First-principles data

LAK run on N on O's site in a stack of amorphous HfO2 and amorphous SiO2 between TiN(001) electrodes with 1.7 more O per nm², 7.2 Å from the electrode's outer plane at interface 1 (with the amorphous HfO2), in the amorphous HfO2, at a site bonded to 3 Hf, 8.6×10¹³ per cm² (remark: one site in one model) finished: number of Bader electrons that the electrode gains from the defect = -0.52, Bader charge of the N atom = -1.76 e
DFT-HSE06 run on Cl_O substitution in the TiN(001)/amorphous HfO2/TiN(001) sandwich, 2.4 Å from the electrode's outer plane at interface 1, at a site bonded to 2 Hf + 1 Ti, 8.6×10¹³ per cm² (remark: one site in one model) finished: number of Bader electrons that the electrode gains from the defect = 0.47, Bader charge of the Cl atom = -0.72 e